DFT results

- Pd2AuIn (P4/mmm): r2SCAN a 4.141 Å, cell parameter along the c axis 3.878 Å
- CsBeCuS2 (Cmme), Ga_Be defect, 1 in every 8 substituted: r2SCAN a 5.640 Å, unit cell dimension b 13.41 Å, cell parameter along the c axis 6.030 Å, mean dopant–neighbour distance over the 4 closest atoms 2.347 Å, lattice volume change on a per-atom basis 1.502 %
- ordered Ga0.5Al0.5Te (P-6m2), Zn_Ga defect, 1 in every 8 substituted: r2SCAN+D3(BJ) a 4.093 Å, cell parameter along the c axis 16.73 Å, mean dopant–neighbour distance over the 4 closest atoms 2.569 Å, lattice volume change on a per-atom basis -1.562 %
- Sr2CaAu2 (P4/mbm), Sc_Ca defect, 1 in every 6 substituted: r2SCAN a 8.174 Å, cell parameter along the c axis 4.519 Å, mean dopant–neighbour distance over the 4 closest atoms 3.007 Å, lattice volume change on a per-atom basis -1.313 %
- Hf3Si (Pm-3n), Zr_Hf defect, 1 in every 24 substituted: r2SCAN a 5.375 Å, mean dopant–neighbour distance over the 14 closest atoms 3.133 Å, lattice volume change on a per-atom basis 0.152 %
- PdAgZn2 (P4/mmm), Cu_Pd defect, 1 in every 8 substituted: PBEsol a 2.854 Å, cell parameter along the c axis 7.078 Å, mean dopant–neighbour distance over the 12 closest atoms 2.667 Å, lattice volume change on a per-atom basis -0.258 %
- Rb2TeBr4I2 (I4/m): HSE06 a 7.947 Å
- HfPt6Ag (P4/mmm): PBEsol a 3.966 Å, cell parameter along the c axis 7.891 Å, volumetric mass density 19.49 g/cm3, avg. NN distance rNN 2.787 Å, average distance from Hf to its 12 nearest neighbors 2.789 Å
- Ba3Zr2TaO9 (P-3m1), N_O defect (next to 2 Zr), 1 in every 18 substituted: r2SCAN a 5.902 Å, cell parameter along the c axis 7.233 Å, mean dopant–neighbour distance over the 2 closest atoms 2.027 Å, lattice volume change on a per-atom basis 0.578 %
- Ba2TiSe4 (I4/mmm): r2SCAN a 4.977 Å, cell parameter along the c axis 16.44 Å, volumetric mass density 5.207 g/cm3, avg. NN distance rNN 2.746 Å, shortest interatomic distance 2.489 Å
- Pt2Al3 (P-3m1), Hf_Al defect (6-fold site), 1 in every 18 substituted: r2SCAN a 4.254 Å, cell parameter along the c axis 5.195 Å, mean dopant–neighbour distance over the 6 closest atoms 2.665 Å, lattice volume change on a per-atom basis 2.167 %
- KNbO3 (Pm), Zr substituting for K, 1 in 6: PBEsol a 4.008 Å, unit cell dimension b 3.985 Å, cell parameter along the c axis 3.991 Å, mean dopant–neighbour distance over the 12 closest atoms 2.642 Å, lattice volume change on a per-atom basis -0.540 %